DFT results

Task: estimate the r2SCAN result for an In atom (bonded to 5 O; to 6 O without the defect; 2.50 Å from the defect) at an O vacancy (charge +2; the missing O was bonded to 2 In and 1 Ga; nearest metals In at 2.4 Å, In at 2.5 Å, Ga at 2.9 Å, Ga at 3.0 Å and Zn at 3.1 Å) in low-density a-InGaZnO₄ model with ρ = 5.53 g·cm⁻³ (remark: such values missed their lab check, which had only other elements; a learned potential made the glass).
Answer: C_Q(¹¹⁵In) 365 MHz and EFG tensor asymmetry 0.34